## Co2Pd7 [No. 162]
MACE-MPA-0 (machine-learned potential) results
cell volume per atom: 15 Å3/atom

## Mn2Ir2Co2GaSi [No. 115]
HSE06 results
E_f: -0.6 eV/atom

## Nb2SiC [No. 194]
r²SCAN-L results
DOS within ~0.2 eV of EF: 0.351 states/eV per atom

## C10H6Te2 [No. 2], -3.6% biaxial strain in the (001) plane, other dimensions held
rVV10 results
CBM effective mass: 1.34 m₀

## Mo2WPt6Cu3 [No. 65], +1% biaxial strain in the (001) plane
HSE06 results
DOS within ~0.4 eV of EF: 0.391 states/eV per atom

## Nb2Ru3IrCo2 [No. 25]
LDA results
DOS within ~0.2 eV of EF: 1.010 states/eV per atom

## LiNbO3-type magnesium titanate [No. 161], -2% biaxial strain in the (0001) plane
PBEsol results
hole effective mass (harmonic mean over directions): 1.766 m₀
energy difference ΔE with respect to the unstrained lattice: 9.812 meV atom⁻¹
average in-plane stress (tensile positive): -7.899 GPa

## FePt3Ni2 [No. 2], P-1 order
PBEsol results
cell volume per atom: 13 Å3/atom

## Sc2C (discandium carbide) [No. 164]
optB88-vdW results
DOS within ~0.2 eV of EF: 0.930 states/eV per atom
mean magnitude of the group velocity on the Fermi surface: 1.981 10⁵ m/s

## anti-rutile dititanium nitride
AM05 results
theoretical electronic band gap: 0.0 eV

## RbKH2S2O6 [P1], +1.5% uniaxial strain along [001]
r2SCAN results
energy difference ΔE with respect to the unstrained lattice: 0.097 meV atom⁻¹
stress along the uniaxial loading direction (positive for tension): 0.388 GPa

## Ti4NbCo5 [No. 123], at 8 GPa
PBEsol+DMFT results
theoretical electronic band gap: 0.0 eV